compound; symmetry; system; functional; largest wavenumber from the one-atom partial Hessian (rest of the lattice frozen) [cm⁻¹]; Einstein-oscillator wavenumber ν̃_E for one atom vibrating along its second-stiffest axis in an otherwise rigid lattice [cm⁻¹]; Einstein-oscillator wavenumber ν̃_E for one atom vibrating along its axis of smallest force constant in an otherwise rigid lattice [cm⁻¹]
hexagonal La2O3; P-3m1, trigonal; O_i, charge 0, at a 6-fold site of O, Ci but nearly C2h symmetry, atom: the defect's O, with 1 O and 4 La as neighbours; r²SCAN; 687; 355; 276